First-principles data

Calculations on V$_{2}$Ru intermetallic (I4/mmm, tetragonal) with PET-OMAD-S (machine-learned potential) yield a shear modulus (Hill average) of 100.3 GPa, a Young's modulus (Hill average) of 263.0 GPa, an elastic constant C11 of 374.4 GPa, an elastic constant C12 of 163.9 GPa, an elastic constant C13 of 160.1 GPa and an elastic constant C33 of 363.9 GPa. Calculations on manganese tin selenide (Mn$_{2}$SnSe$_{4}$) (P2/m, monoclinic) with HSE06 yield a net magnetic moment of 0.00 μB per atom. Calculations on IrNi2Ge4 (R-3m) with PBEsol yield an elastic constant C33 of 285.1 GPa, an elastic constant C44 of 72.33 GPa, a Poisson's ratio (Hill average) of 0.330, a longitudinal speed of sound in a polycrystal of 4.832 km/s, a transverse speed of sound in a polycrystal of 2.437 km/s and an elastic Debye temperature of 330.0 K. With PBEsol, we obtain for ordered Hg$_{0.25}$Zn$_{0.75}$S$_{0.5}$Se$_{0.5}$ (P3m1, trigonal) a bulk modulus of 66 GPa. Calculations on nickel zinc antimonide (Ni$_{4}$ZnSb) (C2/m, monoclinic) with optB86b-vdW yield a density of states within about 0.2 eV of the Fermi level of 0.660 states/eV per atom. With r²SCAN, we obtain for RbAg2AuS2 (C2/m) (-1.6% biaxial strain in the (010) plane) (remark: without LO-TO splitting) a highest zone-center phonon frequency of 348 cm⁻¹. Calculations on Mo$_{2}$Ru$_{3}$ intermetallic (I4/mmm, tetragonal) with AM05 (remark: doubtful: it includes the strain energy of another functional's geometry) yield a formation energy of 0.28 eV per atom. Calculations on rock-salt titanium(IV) carbide (+2% uniaxial deformation along [111]) with MEAM (force field) (remark: without LO-TO splitting) yield a highest zone-center phonon frequency of 700 cm⁻¹. Calculations on PbCd$_{2}$SSe$_{2}$ (P$\bar{3}$m1, trigonal) with PBEsol (remark: without LO-TO splitting) yield a highest zone-center phonon frequency of 211 cm⁻¹. Calculations on Pt$_{2}$CoAl$_{3}$ intermetallic (P4/mmm, tetragonal) with PET-OMat-S (machine-learned potential) yield a formation energy of -0.82 eV per atom. Calculations on Ga3AlP2As2 (R3m) (+3% biaxial strain in the (11-20) plane) with PET-MAD-S 1.6 (machine-learned potential) yield an energy relative to the unstrained cell of 18.34 meV/atom and a mean in-plane stress, positive in tension of 4.367 GPa. Calculations on silver tin antimonide (Ag$_{4}$SnSb) (P4mm, tetragonal) with LDA yield a density of states within about 0.4 eV of the Fermi level of 0.316 states/eV per atom. With vdW-DF-cx, we obtain for MgIr$_{3}$ intermetallic (Imm2, orthorhombic) a formation energy of -0.23 eV per atom. With PBEsol+DMFT, we obtain for ZnTiN$_{2}$ (zinc titanium nitride) (I$\bar{4}$2d, tetragonal) (under biaxial strain of +1.5% in the (001) plane) a calculated band gap of 2.53 eV. With r²SCAN, we obtain for Mg$_{3}$AuCu$_{2}$ intermetallic (P$\bar{3}$m1, trigonal) a density of states within about 0.2 eV of the Fermi level of 0.280 states/eV per atom, a Drude plasma energy (mean over directions) of 8.208 eV, a Drude plasma energy (in the basal plane) of 8.233 eV, a Drude plasma energy (along c) of 8.158 eV, a resistivity times mean free path, ρλ (mean over directions) of 9.081 10⁻¹⁶ Ω m² and a resistivity times mean free path, ρλ (in the basal plane) of 9.044 10⁻¹⁶ Ω m². Calculations on LiNbO3-type ZnPbO$_{3}$ (R3c, rhombohedral) with r²SCAN yield a calculated band gap of 0.23 eV.